| formula | symmetry | functional | elongation of the equilibrium morphology | Wulff shape flatness | Wulff area fraction of the main facet family [%] | average surface energy of the equilibrium crystal shape [J m⁻²] | E_form (5 nm NP) [eV/atom] | A({0001})/A_total from the Wulff construction [%] |
|---|---|---|---|---|---|---|---|---|
| Li₃Nb₆O₁₁ | P-3m1 | r2SCAN meta-GGA | 1 | 2.36 | 56 | 0.65 | -2.435 | 56 |